Computed values

adsorbed (CH3)3CN on the (111) surface of molybdenum, lateral cell area: 1.2 nm² / r2SCAN+rVV10//rev-vdW-DF2 (remark: not checked against measurements; the surface itself rearranges; a forced packing, past saturation) / ΔE_f per adsorbate at θ = 5.8 nm⁻² (ref. CH4(g), NH3(g), H2(g)): 3.72 eV
I/C49-TiSi2(021) (atomic adlayer, Si-terminated substrate, a < c < b), lateral cell area: 1.36 nm² / RPBE//rev-vdW-DF2 (remark: not checked against measurements) / ΔE_f per adsorbate at 0.7 nm^-2 vs. I2(g), mean: -1.20 eV / ΔE_f per adsorbate at 1.5 nm^-2 vs. I2(g), mean: -1.20 eV / ΔE_f per adsorbate at 2.2 nm^-2 vs. I2(g), mean: -1.15 eV / ΔE_f per adsorbate at 2.9 nm^-2 vs. I2(g), mean: -1.05 eV / ΔE_f per adsorbate at 3.7 nm^-2 vs. I2(g), mean: -1.04 eV / ΔE_f per adsorbate at 5.9 nm^-2 vs. I2(g), mean: -0.94 eV